DFT results

* YPd$_{2}$Al$_{3}$ intermetallic [#191], ε$_{biax}$ = +1.5% in the (10-10) plane: r2SCAN+SOC cell volume per atom 17.8 Å³/atom
* Na$_{2}$SnF$_{6}$ (sodium tin fluoride) [#162]: RPA@r2SCAN formation energy -2.89 eV/atom
* ZrNbMoIr intermetallic [#216]: SCAN formation energy -0.57 eV/atom
* ordered Sn$_{0.375}$Si$_{0.125}$Ge$_{0.5}$ [#38], ε$_{biax}$ = +1% in the (100) plane: r2SCAN cell volume per atom 27.3 Å³/atom
* ordered Ba$_{0.5}$Sr$_{0.25}$Ca$_{0.25}$Te [#139]: r2SCAN+D3(BJ) average high-frequency dielectric constant 5.532, orientationally averaged refractive index in the long-wavelength limit 2.352, optical anisotropy Δn (n$_{e}$ − n$_{o}$) 0.000
* Mg$_{3}$Sc$_{4}$Ti intermetallic [#123]: PET-OMat-S (machine-learned potential) Voigt–Reuss–Hill shear modulus 26.68 GPa, isotropic Young's modulus in the Voigt–Reuss–Hill (VRH) scheme 67.91 GPa, C11 91.64 GPa, C12 14.45 GPa, C13 42.79 GPa, C33 64.44 GPa
* Nb$_{2}$Ta intermetallic [#12]: PBEsol+DMFT maximum long-time d-shell magnetic moment in the paramagnetic phase 0.149 μB, maximum equal-time d-shell moment 1.737 μB, ratio of the quasiparticle effective mass to the band mass 1.079
* Ti$_{2}$InC MAX phase: HSE06 electronic DOS in a window of about ±0.2 eV centered on the Fermi energy 0.225 states/eV per atom